DFT results

Compound; Case; Method; Remark; Vertical level above the valence band of monoclinic ZrO₂, charge +2 to +1 [eV]; Reorganisation energy released in charge state +1 after vertical charge transition from +2 [eV]; Vertical level above the valence band of monoclinic ZrO₂, charge +1 to +2 [eV]; Reorganisation energy released in charge state +2 after vertical charge transition from +1 [eV]; ΔQ = (Σ m_i ΔR_i²)^½ between charge states +2 and +1 [amu^½ Å]
V_O near the interface of m-ZrO₂ (001) over amorphous SiO₂; site in the amorphous SiO₂ film, 4.6 Å off interface 2, CN = 2 (Si); HSE; "one site in one model; a metastable level; not converged with the cell's size; this method missed its lab check"; 5.34; 2.25; 0.78; 2.31; 4.1